Task: estimate the PBE0-D3(BJ)/SMD//B3LYP-D4 result for the aqueous cleavage of the Si-O bond of Si(OSi(OH)3)(OH)2-OSi(OH)3 (a cluster model of SiO2) by F⁻ (microsolvated by 3 extra waters, 1 mol/L etchant, associative route) (remark: this method missed its lab check; the change with temperature is unreliable).
Answer: decadic logarithm of the Eyring–Polanyi rate per bond in s⁻¹ at 80 °C with etchant at 1 mol dm⁻³ 3.4

Task: estimate the LC-ωPBE-D3(BJ)/SMD//B3LYP-D4 result for the oxidation of the Ge–Si bond in the SiGe cluster model Ge(SiH3)(OH)2-SiH3 by H2O2 in aqueous solution (reactants plus 2 explicit H2O, etchant conc. 1 M, multistep oxidative route) (remark: this method missed its lab check; the change with temperature is unreliable; ωB97M-V's barriers for Ge and SiGe are far above those from measured etch rates).
Answer: decadic logarithm of the Eyring–Polanyi rate per bond in s⁻¹ at 80 °C with etchant at 1 mol dm⁻³ -5.9